{"compound": "LuInSi₂O₇", "space_group": "No. 5", "method": "DFT (PBEsol)", "Voigt–Reuss–Hill shear modulus [GPa]": 63.02, "E_VRH [GPa]": 166.4, "Poisson's ratio (Voigt–Reuss–Hill average)": 0.320, "longitudinal wave velocity of the polycrystalline aggregate [km/s]": 6.501, "speed of sound (shear waves, polycrystal) [km/s]": 3.343}